Computed values

clean Ir(111) surface, Si atom (in C3H9Si; bonded to 3 C, and to Ir of the surface) of reacted SiMe3Cl (split into C3H9Si (on Ir) and Cl (on Ir)), adsorbate coverage of 0.98 per nm²; r²SCAN ΔSCF on r²SCAN+rVV10 geometries (remark: not checked against measurements; other products may be lower); chemical shift of the silicon 2p3/2 binding energy relative to Si with 3 C and one Cl as neighbours in chlorotrimethylsilane vapour, with the surface's pre-adsorption work function added: -2.52 eV; initial-state part of the Si 2p3/2 shift (relative to Si bonded to 3 C and Cl in gaseous SiMe3Cl, after adding the adsorbate-free surface's work function): 0.05 eV; final-state (screening) part of the Si 2p3/2 shift (relative to Si bonded to 3 C and Cl in gaseous SiMe3Cl, after adding the adsorbate-free surface's work function): -2.57 eV
amorphous SiO2 with 4.1 OH per nm², Si atom (in a molecule with no bond to the surface; bonded to 3 C and Cl) of intact adsorbed SiMe3Cl, coverage 0.69 per nm²; PBEsol ΔSCF on r²SCAN+rVV10 geometries (remark: not checked against measurements; one small patch, and a learned potential made the glass; the surface is metastable, as it has a lower form); Si 2p3/2 XPS chemical shift vs. Si bonded to 3 C and one Cl in gas-phase TMCS: -0.20 eV
uncovered (111) face of CoSi2 with a terminal silicon–cobalt–silicon trilayer, Si atom (bonded to H and 3 N) of intact adsorbed SiH(NMe2)3, adsorbate coverage of 0.91 per nm²; RPBE ΔSCF on r²SCAN+rVV10 geometries (remark: not checked against measurements; at best metastable, as a reacted form is lower; the hole is probably overscreened in this small cell); core-level Si 2p3/2 binding-energy shift (relative to Si bonded to H and 3 N in gaseous SiH(NMe2)3, after adding the adsorbate-free surface's work function): 1.34 eV
amorphous InGaZnO4 with 6.9 OH per nm², Si atom (bonded to 3 Cl and Si, and to 2 O of the surface) of intact adsorbed Si2Cl6, coverage 0.86 per nm²; r²SCAN ΔSCF on r²SCAN+rVV10 geometries (remark: not checked against measurements; one small patch, and a learned potential made the glass; the surface is metastable, as it has a lower form; at best metastable, as a reacted form is lower; a bond of the surface opens); Si 2p3/2 core-level shift with respect to Si bound to 3 Cl and another Si in gaseous Si2Cl6: -1.77 eV; initial-state Si 2p3/2 binding energy shift with respect to Si bound to 3 Cl and another Si in gaseous Si2Cl6: -0.59 eV; core-hole screening contribution to the Si 2p3/2 binding energy shift with respect to Si bound to 3 Cl and another Si in gaseous Si2Cl6: -1.18 eV